Computed values

[r2SCAN] Ta3Be2 (P4/mbm): density = 13.24 g/cm³, energy above competing phases = -4 meV/atom, cohesive energy = 6.50 eV/atom, states at Fermi level = 0.69 per eV per atom; vs experiment: density 13.27 g/cm³ (X-ray density)
[r2SCAN] Nd3CuAl5 (P-6), no spin: density = 5.27 g/cm³, states at Fermi level = 0.614 per eV per atom